Calculated properties

## indium gallium oxide (amorphous, 1 In per 5 Ga), O atom (bonded to 1 In and 2 Ga; 3.35 Å from the defect) at an O vacancy holding one H (charge +1; as H on metal; the missing O was bonded to 1 In and 2 Ga; nearest metals Ga at 1.8 Å, In at 2.2 Å, Ga at 2.3 Å, Ga at 3.4 Å and Ga at 3.7 Å)
r2SCAN results
remark: such values missed their lab check; a learned potential made the glass
¹⁷O quadrupolar coupling constant C_Q: 5.58 MHz
asymmetry parameter η of the electric field gradient tensor: 0.12

## bare Mo(110), reaction aniline → NHPh* + H* (by N-H scission), 1.12 nm² cell
RPBE//r²SCAN+rVV10 results
remark: r2SCAN+rVV10 missed its lab check on barriers
surface reaction barrier starting from the adsorbed state: 0.86 eV
transition-state energy referenced to the reactants at infinite separation: -0.42 eV

## gaseous SnOF⁺, singlet, cation of: fluorooxotin
ωB97M-V//ωB97X-D3(BJ) results
remark: a ground state's spin is unsure
singlet-to-triplet electronic energy change: 0.06 eV

## diamond-cubic Ge [Fd-3m], Rh on Ge's site, charge -1, no free-carrier scattering, 1e20 defects/cm³
r²SCAN + T-matrix and Boltzmann transport results
remark: this method missed its lab check on dopants that give free carriers; rough, as its electronic state depends on the k-points
average phonon-defect scattering rate at 0.5 THz due to the mass difference only: 0.0019 ns⁻¹
average phonon-defect scattering rate at 1 THz due to the mass difference only: 0.037 ns⁻¹
average phonon-defect scattering rate at 1.5 THz due to the mass difference only: 0.30 ns⁻¹
average phonon-defect scattering rate at 2 THz due to the mass difference only: 3.0 ns⁻¹
average phonon-defect scattering rate at 3 THz due to the mass difference only: 4.2 ns⁻¹
average phonon-defect scattering rate at 4 THz due to the mass difference only: 1.5 ns⁻¹